Computed values

formula & system & theory & remark & result \\
\hline
freestanding (001)-oriented Hf$_{0.5}$Zr$_{0.5}$O$_2$ thin film 6 cation layers thick, cut from the ferroelectric orthorhombic Pca2_1 phase & polar axis c, Hf and Zr in alternate planes, 1×2 cell, with 2 × (OH⁻ added on the positive face and H⁺ added on the negative face), doped with 1 N for O and 1 F for O per 53 Å² cell, dopants in the outermost cation layer at the polarization's negative face & one-shot HSE06 on r2SCAN+rVV10 orbitals and geometries & not checked against measurements; sensitive to the arrangement of H; the k-mesh can miss a band edge & ionisation energy of the positively polarised face 7.63 eV; ionisation energy at the polarisation's negative face 7.51 eV; E$_{ea}$ (positively polarised face) 2.22 eV; electron affinity of the negative polar surface 2.10 eV; calculated E$_{gap}$ (counting any surface states) 5.41 eV \\
a free-standing (-201) film of 4 cation layers cut from θ (C2/m) Al2O3 & indexed on a 11.8 × 2.9 × 5.6 Å cell, bare & one-shot HSE06 on r2SCAN+rVV10 orbitals and geometries & this method missed its lab check; the k-mesh can miss a band edge & ionization energy (IE) from the bulk VBM to the mean vacuum level of the two faces 8.73 eV \\
freestanding (111)-oriented ZrO$_2$ thin film 6 cation layers thick, cut from the ferroelectric orthorhombic Pca2_1 phase & P ∥ c, OH⁻(ads) on the P+ face and H⁺(ads) on the P− face, 1 of each per 46 Å² cell & r2SCAN+rVV10 & not checked against measurements; sensitive to the arrangement of H; the k-mesh can miss a band edge & ionisation energy of the positively polarised face 6.54 eV; ionisation energy at the polarisation's negative face 6.09 eV; E$_{ea}$ (positively polarised face) 2.46 eV; electron affinity of the negative polar surface 2.02 eV; calculated E$_{gap}$ (counting any surface states) 4.08 eV \\
free-standing rutile (P42/mnm) TiO$_2$(100) slab with 6 cation layers & 2×2 slab, coverage of 5 HF per 54 Å² on each face & r2SCAN+rVV10 & the same calculation in HSE06 missed its lab check; some molecules are loosely bound and turn easily; sensitive to the arrangement of H; the k-mesh can miss a band edge & ionization energy (IE) from the bulk VBM to the mean vacuum level of the two faces 7.17 eV \\
a free-standing (001) film of 6 cation layers cut from antipolar orthorhombic (Pbca) Hf0.5Zr0.5O2 & indexed on a 10.0 × 5.2 × 5.1 Å cell, Hf and Zr in alternate planes, bare, doped with 1 Ge for Hf per 53 Å² cell, dopants in the second cation layer & r2SCAN+rVV10 & not checked against measurements; the k-mesh can miss a band edge & depth of the valence band maximum below the vacuum level of the face near the dopants 7.68 eV; ionization energy at the surface far from the dopants 6.70 eV; EA (surface nearest the dopants) 4.07 eV; EA (far face) 3.09 eV; calculated E$_{gap}$ (counting any surface states) 3.61 eV \\
freestanding (111)-oriented HfO$_2$ thin film 5 cation layers thick, cut from the ferroelectric orthorhombic Pca2_1 phase & c as polar axis, both surfaces N-substituted, each with 1 × 2 N replacing 1 × 3 O per 45 Å² & r2SCAN+rVV10 & the same calculation in HSE06 missed its lab check; the k-mesh can miss a band edge & IP (bulk VBM, P⁺ surface) 5.86 eV \\